Crystal, Space group, Case, Method, Result
ordered Mg0.5Zn0.5Pt3O4, No. 200, -, DFT-PBE, ρ 11.94 g/cm³; average nearest-neighbor distance ⟨d_NN⟩ 2.110 Å; lattice parameter a 5.779 Å; average Zn-site bond length (8 nearest neighbors) 2.712 Å
Cd3SbAs, No. 67, -, DFT-PBEsol, ρ 6.465 g/cm³; average nearest-neighbor distance ⟨d_NN⟩ 2.761 Å; lattice parameter a 8.482 Å; b-axis length 9.661 Å; unit-cell edge length c 6.695 Å; average Sb-site bond length (6 nearest neighbors) 2.938 Å
MgCu4Sn, No. 216, +1.5% uniaxial strain along [110], DFT-PBE, ρ 7.358 g/cm³; average nearest-neighbor distance ⟨d_NN⟩ 2.634 Å; distance from copper to the closest atom in its first coordination shell 2.486 Å; longest Cu–neighbour distance in the first coordination sphere 2.558 Å; strain averaged over the two transverse directions -0.390 %
Ba2SnPbO6, No. 123, -, DFT-r2SCAN, ρ 7.740 g/cm³; average nearest-neighbor distance ⟨d_NN⟩ 2.252 Å; lattice parameter a 4.210 Å; unit-cell edge length c 8.433 Å; average Sn-site bond length (6 nearest neighbors) 2.082 Å